First-principles data

Formula & Symmetry & Case & Functional & Remark & Result \\
\hline
Y$_{2}$Al$_{3}$InN$_{6}$ & C2/m, no. 12 & - & DFT (r2SCAN) & - & formation energy -1.20 eV/atom \\
TaSe2 & - & neutral Se vacancy in a sheet, 36-atom cell, Se-rich & DFT (r2SCAN) & - & formation energy 1.49 eV \\
(100) GaAl$_{5}$ surface & C2/m, no. 12 & 18.1 Å thick & DFT (PBEsol) & - & work function 4.28 eV \\
(010) Mg$_{3}$NiC$_{4}$ surface & Immm, no. 71 & 8.6 Å thick & DFT (PBEsol) & - & surface energy 1.12 J/m2 \\
monoclinic InSe & - & ultrathin sheet, number of layers: 4 & PBE+D3(BJ) & - & ionization energy 5.42 eV \\
LuGa3 & Pm-3m & (111) surface, 9.6 Å film & r²SCAN+rVV10 & doubtful & density of states within about 0.2 eV of the Fermi level 0.384 states/eV per atom \\
PtPdSi$_{2}$ & P4mm, no. 99 & Si-site Ge (next to 4 Pd and 2 Pt), 1 of 16 replaced & MACE-MPA-0 (machine-learned potential) & - & substitution energy 0.35 eV \\
(11$\bar{2}$0) Au$_{3}$AgIn surface & P3m1, no. 156 & 9.2 Å thick & DFT (LDA) & - & density of states within about 0.2 eV of the Fermi level 0.344 states/eV per atom \\
(0001) trigonal Te surface & - & 9.9 Å thick & DFT (PBE) & - & surface energy 0.34 J/m2 \\
TaSiC2 & P3m1 & neutral Ta vacancy, 36-atom cell, from the pure elements & PET-MAD-S 1.6 (machine-learned potential) & - & formation energy 2.40 eV \\
HfTi$_{2}$ZrO$_{8}$ & P422, no. 89 & - & DFT (PBEsol) & - & density 6.615 g/cm³; mean distance to the nearest neighbour 1.917 Å; lattice constant a 5.048 Å; lattice constant c 4.861 Å; mean distance from Hf to its 4 nearest neighbours 2.172 Å; mean distance from Ti to its 4 nearest neighbours 1.864 Å \\
TaNb$_{3}$AsP$_{3}$ & Cm, no. 8 & neutral P antisite on the Nb site (site 1 of 3), 24 atoms per supercell & r²SCAN+SOC & - & density of states within about 0.4 eV of the Fermi level 0.362 states/eV per atom \\